Pd7Cu2 (C2/m, no. 12); optPBE-vdW; D(E) averaged from about 0.4 eV below to about 0.4 eV above EF: 1.359 states/eV per atom